{"formula": "amorphous Al2SiO5", "case": "reaction Si-O + H2O → Si-OH + H-O of one molecule with one Si-O bond, at one 1.66 Å bond picked as typical, with the attacked Si bonded to 4 O, and the leaving O to 1 Si and 2 Al at angles of 106° and 116° to the bond", "xc": "transition-state theory on r2SCAN+rVV10", "remark": "not checked against measurements; a learned potential made the glass; other bonds change too; the search is unsure in glasses with a metal; the highest of 2 saddles; includes the molecule's move from another atom, where it may react more easily; rough, as the saddle's unstable mode wasn't resolved; the attacked bond doesn't fully break; a higher saddle may lie on the way; no tunnelling or back reaction", "lg k at 400 °C (rate constant k in s⁻¹, reactant molecule already beside the bond)": -2.4, "lg k at 900 °C (rate constant k in s⁻¹, reactant molecule already beside the bond)": 4.5}
{"formula": "AlMe3 adsorbed on bare β-Mo2N(001)", "case": "intact molecule, surface coverage 0.69 nm^-2", "xc": "r2SCAN+rVV10", "remark": "this method missed its lab check; the surface is metastable, as it has a lower form", "energy of adsorption from one-half of an isolated hexamethyldialuminum molecule [eV]": -2.09}
{"formula": "amorphous phase of InGaZnO4 (3 K/ps quench)", "case": "Zn atom (with a share of the trapped electrons; neighbours O at 1.97, 2.04 and 2.16 Å; nearest metal Ga at 2.49 Å; 1.88 Å from the defect) at an O vacancy (charge 0; the missing O was bonded to 1 In, 1 Ga and 2 Zn; nearest metals Ga at 1.6 Å, Zn at 1.9 Å, Zn at 2.5 Å, In at 2.5 Å and Ga at 3.5 Å)", "xc": "HSE06 on r2SCAN geometries", "remark": "such values missed their lab check; a learned potential made the glass", "nuclear quadrupole coupling constant C_Q of ⁶⁷Zn [MHz]": -16.0, "asymmetry parameter η of the electric field gradient tensor": 0.85}
{"formula": "lone cobalt (Co) atom on free-standing pristine monolayer 1H-WSe2, lattice stretched 2% in both in-plane directions", "case": "as-landed position, N_sheet = 81 with PBC", "xc": "HSE06+rVV10 on r2SCAN+rVV10 geometries", "absolute HOMO level on the vacuum scale, atom side [eV]": -4.45, "E_LUMO − E_vac (atom side) [eV]": -3.73}
{"formula": "B2H6 on the clean Ti-terminated TiN(111) surface", "case": "coverage 1.08 per nm², reacted: split into 2 × BH2 (on Ti) and 2 × H (on Ti), 4 B-H bonds opened", "xc": "r2SCAN+rVV10", "remark": "may include a change of the slab's magnetic state; the slab's magnetism is unchecked; the slab's magnetism is probably much exaggerated", "total Bader charge on the initial adsorbate atoms [e]": -3.22, "work function shift upon adsorption [eV]": 0.06, "absolute net spin population of the adsorbate from Hirshfeld analysis [μB]": 0.07}
{"formula": "Cl on the Sc site at the coincidence interface between Al3Sc(111) and O-terminated α-quartz SiO2(0001)", "case": "solute coverage 1 atom per 0.87 nm², 3:4 coincidence cell, 30° rotation, SiO2 strained 1.7% and 1.7%", "xc": "RPBE", "remark": "the same calculation in r2SCAN missed its lab check; an idealized interface, with no sites tried inside the SiO2; the partner has distorted; a lower structure may exist; the conductor would break within itself first; the fracture surfaces are metastable; the bare oxygen-rich face may have a lower form", "free-surface minus interface segregation energy per solute atom (Rice-Wang, negative = embrittling), with the solute on the Al3Sc fracture surface [eV]": -1.15}
{"formula": "Si–Si backbond rupture by F⁻ in an aqueous medium at a Si(100) site modeled as Si(OH)F-Si on an edge of a Si10 cage with H termination", "case": "extra explicit waters: 3, etchant: 1 M, mechanism: associative", "xc": "ωB97M-V/SMD//B3LYP-D4", "remark": "this method missed its lab check; the change with temperature is unreliable", "Gibbs free energy barrier at 80 °C (largest rise from the reactants or any preceding minimum) [kJ/mol]": 31.6, "common logarithm of the transition-state theory (TST) rate per bond per second in 1 molar etchant at 80 °C": 8.2}
{"formula": "gaseous Ga(SiH3)", "case": "name: (silyl)gallium", "xc": "r2SCAN-D4//ωB97X-D3(BJ)", "remark": "not checked against measurements", "ionisation energy (vertical) [eV]": 7.63, "IE_ad [eV]": 7.34, "vertical electron affinity (VEA) [eV]": 0.72, "adiabatic electron affinity Eea [eV]": 0.81, "anion vertical electron detachment energy (VEDE) [eV]": 0.84}
{"formula": "aqueous cleavage of the Si-N bond of Si(NH2)2F-NHSiH3 (a cluster model of silicon nitride) by water (helped by NH4⁺)", "case": "extra explicit waters: 3, etchant: 1 M, mechanism: associative", "xc": "ωB97M-V/C-PCM//B3LYP-D4", "remark": "this method missed its lab check", "Gibbs free energy of intermediate 6 (adduct) relative to the separated reactants at 25 °C [kJ/mol]": -41.4, "Gibbs energy of the seventh transition state relative to the separated reactants (Si-N breaks, 25 °C) [kJ/mol]": -16.8, "Gibbs energy ΔG of the post-reactive complex relative to the reactants at infinite separation (25 °C) [kJ/mol]": -58.3}
{"formula": "rhombohedral lithium niobate", "sg": "R3c", "case": "LiNbO3-type, (0001)[2-1-10] shear, other stress components relaxed", "xc": "GGA-PBEsol", "shear stress (true) at 15.8% applied shear strain [GPa]": 6.86, "shear stress (true) at 17.5% applied shear strain [GPa]": 6.49}
{"formula": "CH3NCO adsorbed on Ru(10-11)", "xc": "r2SCAN+rVV10//rev-vdW-DF2", "remark": "the same calculation in rev-vdW-DF2 missed its lab check on binding energies", "adsorption free energy in the harmonic approximation at 200 °C and 10 Pa [eV]": -1.08, "adsorption free energy in the harmonic approximation at 300 °C and 10 Pa [eV]": -0.80, "adsorption free energy in the harmonic approximation at 400 °C and 10 Pa [eV]": -0.52}
{"formula": "NiAl(110) with a terrace F coverage of 4.3 nm⁻²", "case": "etch step *AlF2 + *F → AlF3(g) (the Al is an adatom, and takes F from the terrace), surface area of 0.92 nm² per cell", "xc": "r2SCAN+rVV10", "ΔZPE for the step to the separated products [eV]": -0.01}
{"formula": "4H-silicon carbide", "case": "missing Si atom (v_Si), 4H polytype, charge -3, spin 1/2, on the quasi-cubic site of Si, about Cs symmetry, nucleus: Si with 4 C at 1.83 to 1.91 Å, 1.83 Å from the atom with the most spin, mean of 2 alike", "xc": "HSE", "net unpaired spin inside the atomic Voronoi polyhedron [electrons]": 0.006, "s-projected spin magnetization within the atom's PAW sphere [electrons]": -0.004, "net p-electron spin within the atom's projector augmented-wave sphere [electrons]": -0.008, "atomic d spin population ρd (PAW sphere) [electrons]": 0.011}
{"formula": "the reaction Al(CH3)Br* → AlBr* + CH3* on Mo(110)", "xc": "harmonic transition-state theory on r2SCAN+rVV10//rev-vdW-DF2", "remark": "the same calculation in rev-vdW-DF2 missed its lab check on barriers; a bond is so stretched that an adsorbate may be little more than its pieces; the barrier may be far too high, as the path may not begin at the reactant's lowest pose; no saddle, as the path falls straight to the products", "log10 k_fwd (s⁻¹) at 200 °C": 4.2, "log10 k_fwd (s⁻¹) at 300 °C": 5.5, "log10 k_fwd (s⁻¹) at 400 °C": 6.4}
{"formula": "an adatom of Mo on free-standing monolayer phosphorene", "xc": "dielectric-dependent range-separated hybrid r2SCAN", "remark": "the same atoms are lower as another defect; such values missed their lab check", "charge-state transition level (+/0) referenced to the VBM [eV]": 0.25, "donor ionization energy (+/0) [eV]": 1.90, "ε(+1/0) vs. vacuum [eV]": -5.51, "acceptor ionization energy (0/−) [eV]": 1.79, "charge-state transition level (0/−) under the CBM [eV]": 0.36, "ε(0/-1) vs. vacuum [eV]": -3.97}
{"formula": "RuAl(110) (clean surface)", "case": "Si atom (in C2H7NSi; bonded to H and N, and to 2 Ru and Al of the surface) of reacted SiH3(NMe2) (split into C2H7NSi (on Al and Ru) and 2 × H (on Ru)), adsorbed at a surface density of 1.00 × 10¹⁴ per cm²", "xc": "RPBE ΔSCF on r2SCAN+rVV10 geometries", "remark": "not checked against measurements; other products may be lower", "core-level Si 2p3/2 binding-energy shift (relative to Si bonded to 3 H and N in gaseous SiH3(NMe2), after adding the adsorbate-free surface's work function) [eV]": -2.76}
{"formula": "F⁻ binding to [CrF2(H2O)4]⁺ in water (giving [CrF3(H2O)3] + H2O)", "xc": "ωB97M-V/SMD//B3LYP-D4 with 12 explicit outer waters", "remark": "this method missed its lab check; the method's mean absolute error on like measurements is 1.8 log units", "decadic logarithm of the complexation constant at 25 °C": 3.6, "standard Gibbs free energy of reaction at 25 °C [kJ/mol]": -20.7}
{"formula": "Ti at the coincidence interface of Mo(110) with O-terminated α-quartz SiO2(0001)", "case": "one solute atom per 1.19 nm², matched at 17:6 surface cells, rotated by 4.7°, SiO2 strained by -0.9% and -4.3%", "xc": "r²SCAN", "remark": "this method missed its lab check; an idealized interface, with no sites tried inside the SiO2; the partner has distorted; the conductor would break within itself first; the fracture surfaces are metastable; the bare oxygen-rich face may have a lower form", "free-surface minus interface segregation energy per solute atom (Rice-Wang, negative = embrittling), with the solute on the Mo fracture surface [eV]": 0.84, "areal change in interface separation energy caused by the solute, solute left on the Mo surface [J/m2]": 0.11}
{"formula": "the Σ5 (310)[001] symmetric tilt grain boundary in fcc Cu", "xc": "r2SCAN + Landauer transport", "remark": "this method missed its lab check", "specific resistance [fΩ m²]": 0.153, "R̄ [%]": 14.9, "areal Landauer conductance [×10¹⁵ S/m²]": 0.9739}
{"formula": "cubic STO", "case": "W substitutional on Sr (W_Sr)", "xc": "r2SCAN with HSE06 band edges + a polaron self-interaction correction", "remark": "a charge may not be stable; such peaks were too low in GaN", "peak emission energy Eem for hole capture at charge +3 (if radiative) [eV]": 1.65}
{"formula": "AlH2(acac) adsorbed on Al/Sc-terminated Al3Sc(111)", "case": "acac: acetylacetonate", "xc": "rev-vdW-DF2", "remark": "this method missed its lab check on binding energies", "adsorption free energy in the harmonic approximation at 200 °C and 10 Pa [eV]": -0.29, "adsorption free energy in the harmonic approximation at 300 °C and 10 Pa [eV]": 0.03, "adsorption free energy in the harmonic approximation at 400 °C and 10 Pa [eV]": 0.34}
{"formula": "Mg/Ge co-substituted wurtzite AlN with cation-site fractions of 25% Mg and 25% Ge", "case": "σ = 0, monodomain, single SQS configuration, Al24Mg12Ge12N48", "xc": "r²SCAN", "remark": "the same calculation in r2SCAN+rVV10 missed its lab check", "d33 [pm/V]": 5.0, "d31 [pm/V]": -2.2, "d15 [pm/V]": -2.9, "effective piezoelectric coefficient d33,f of a clamped film along c [pm/V]": 3.76}
{"formula": "t-phase HfO2 (space group P42/nmc)", "case": "film constrained in plane to the (101) net of the polar phase, biaxially strained by +3%, in its own energetically favored orientation", "xc": "HSE06 on r2SCAN+rVV10 geometries", "remark": "not checked against measurements; the tetragonal cell is distorted, and is tetragonal only on average", "calculated electronic band gap [eV]": 6.51}
{"formula": "gaseous ZnMe(hmds)⁺", "case": "doublet, cation of: (bis(trimethylsilyl)amido)(methyl)zinc", "xc": "ωB97X-D3(BJ)", "distance from central Zn to ligand C [Å]": 1.915, "d(Zn–N) [Å]": 1.918, "θ(C–Zn–N) [deg]": 180}
{"formula": "a free-standing (001) film of 6 cation layers cut from monoclinic (P21/c) HfO2", "case": "2×1 cell, bare, doped with 2 Al for Hf and 1 O vacancy per 53 Å² cell, dopants in the middle layers", "xc": "r2SCAN on r2SCAN+rVV10 geometries", "remark": "not checked against measurements", "energy to dissolve Al from α-alumina, with the displaced host cations forming monoclinic HfO2 [eV per Al]": 1.314, "magnitude of the change in the vacuum-level step ΔE_vac due to doping [eV]": 0.21}
{"formula": "amorphous Ta2O5 surface with an OH density of 4.7 nm⁻²", "case": "HfCl4 adsorbed on a full inhibitor layer of aniline (bound by aniline + OH* → C6H6N* + H2O; 3.9 per nm²), A = 1.27 nm² per cell", "xc": "optB88-vdW//r2SCAN+rVV10", "remark": "not checked against measurements; one patch of a glass that a learned potential made; the slab has a lower form", "non-dissociative adsorption energy (negative if bound) [eV]": -0.70}
{"formula": "rutile GeO2", "sg": "P42/mnm", "case": "N on O's site next to interstitial H, charge 0, atom: O with 3 Ge at 1.89 to 1.94 Å, 2.0 Å from the defect", "xc": "PBEsol ΔSCF on r2SCAN geometries", "remark": "such values missed their lab check", "change in oxygen 1s binding energy from its perfect-crystal value [eV]": 0.06}
{"formula": "a-In-Ga-O (cation ratio In:Ga = 3:1)", "case": "In atom (bonded to 6 O; 2.81 Å from the defect) at an O vacancy holding two H (charge 0; as two H on metals; the missing O was bonded to 1 In and 2 Ga; nearest metals Ga at 1.9 Å, Ga at 2.0 Å, In at 2.3 Å, In at 3.2 Å and Ga at 3.2 Å)", "xc": "LAK on r2SCAN geometries", "remark": "such values missed their lab check, which had only other elements; a learned potential made the glass", "quadrupole coupling constant C_Q of ¹¹⁵In [MHz]": -304}
{"formula": "NiCp2 adsorbed on Si(100)-(2×1), with one Cl on each dimer atom", "case": "coverage 0.85 per nm², intact", "xc": "r2SCAN+rVV10", "remark": "the gap nearly closes, so it's sensitive to the cell and method", "Q_Bader(adsorbate), net [e]": 0.20, "adsorption-induced vacuum level shift [eV]": -0.84, "absolute net spin population of the adsorbate from Hirshfeld analysis [μB]": 1.76}
{"formula": "beta-gallium(III) oxide", "sg": "C2/m", "case": "complex formed by a N substitutional on O and a missing Ga atom (N_O–v_Ga), charge +3, at a 4-fold site of Ga and a 3-fold site of O, C1 but nearly Cs symmetry, local vibrational mode: the 2nd highest of 3", "xc": "r²SCAN", "remark": "the defect's name may not fit its relaxed structure", "fraction of the mode's kinetic energy localized on the defect's N atom": 0.72, "KE(O)/KE(mode) for O at 1.34 Å from defect N (maximum over 3 such atoms)": 0.09, "proportion of the vibrational mode's kinetic energy carried by an O neighbour 1.34 Å away from the N of the defect (2nd greatest share of 3 such neighbours)": 0.08, "fractional contribution to the mode's kinetic energy from the 3rd largest contributor of 3 oxygen atoms 1.34 Å from the defect's nitrogen": 0.07}
{"formula": "isolated neutral Ne–Tl atom pair", "case": "lowest-energy state found, with respect to the isolated atoms", "xc": "scalar-relativistic r2SCAN", "remark": "not checked against measurements; lacks spin-orbit coupling, which matters here", "potential energy of interaction with the atoms 0.9 Å apart [eV]": 162.4, "potential energy of interaction with the atoms 1 Å apart [eV]": 105.4, "potential energy of interaction with the atoms 1.1 Å apart [eV]": 68.97, "potential energy of interaction with the atoms 1.2 Å apart [eV]": 44.61, "potential energy of interaction with the atoms 1.3 Å apart [eV]": 28.88, "potential energy of interaction with the atoms 1.4 Å apart [eV]": 18.83}
{"formula": "OCHCHCO* on Co(0001)", "xc": "detailed balance with unit sticking on rev-vdW-DF2", "remark": "this method missed its lab check on binding energies", "desorption rate constant at 200 °C, log10(k/s⁻¹)": -2.7, "desorption rate constant at 300 °C, log10(k/s⁻¹)": 1.0, "desorption rate constant at 400 °C, log10(k/s⁻¹)": 3.7}